We ran PBE0-D3(BJ) on r²SCAN+rVV10 geometries on one H2 molecule in amorphous GeSe2 (at one cell's bottleneck, in a ring of 10 Ge and 10 Se atoms, centred 2.5 Å from the nearest atom of the undisturbed glass, closest contact H to Se 2.54 Å) (remark: not checked against measurements; a learned potential made the glass) and found that its barrier to permeation (highest point of the easiest path through the glass, relative to the free gas) is 0.12 eV and its barrier to diffusion (highest point of the easiest path through the glass, relative to the lowest site) is 0.27 eV. We ran rev-vdW-DF2 on r²SCAN+rVV10 geometries on one HCl molecule in amorphous TiSi2O6 (at one cell's bottleneck, in a ring of 2 Ti, 4 Si and 6 O atoms, centred 1.8 Å from the nearest atom of the undisturbed glass, closest contact H to O 2.14 Å) (remark: not checked against measurements; a learned potential made the glass; for the intact gas, which may also react with the glass) and found that its barrier to permeation (highest point of the easiest path through the glass, relative to the free gas) is 1.42 eV.